We ran HSE on sulvanite Cu3NbS4 and found that its calculated Eg is 2.61 eV.
We ran r²SCAN on V15SbP64 [C2] and found that its bulk modulus B0 is 83 GPa.
When a CPRu2Y(112) slab [No. 63] is calculated with r2SCAN+rVV10, the surface energy γ is 1.86 J m-2.
We ran r2SCAN+rVV10 on ScSe4Te [No. 12] and found that its volume per atom is 25.9 Å³ per atom.
We ran r²SCAN on Co3Fe3Ga2 [No. 47] and found that its modulus of elasticity in shear is 84 GPa and its Young's modulus is 218 GPa.
We ran r²SCAN on CdInLiPd [No. 216] and found that its average energy of a set of vacancies is 0.37 eV.
We ran r2SCAN with the RPA's correction on a neutral missing lithium atom (v_Li) in Ag4LiSb [No. 65] and found that its lithium vacancy energy E_vac with the random-phase approximation (RPA) correction is 1.58 eV.
We ran r²SCAN on a Ga4GeS4(210) slab [No. 205] and found that its surface energy γ is 0.71 J m-2.